Crystal & Symmetry & System & Functional & Remark & Surface energy relative to the bulk and H2 molecules [J/m²] \\
\hline
Si & C2/m & (001) surface, 4.7 Å film, hydrogen-capped & PET-OMAD-S (machine-learned potential) & - & 0.015 \\
tetragonal SiGe (100) & I$\bar{4}$m2, No. 119 & 5.9 Å film, hydrogen-capped & GGA-PBE & doubtful: it includes the strain energy of another functional's geometry & 0.237 \\
diamond-cubic Ge & Fd-3m & (111) surface, 13.3 Å film, hydrogen-capped & GGA-PBE & - & 0.295 \\
3C-carborundum (110) & - & 4.6 Å film, hydrogen-capped & GGA-PBE & - & -0.114 \\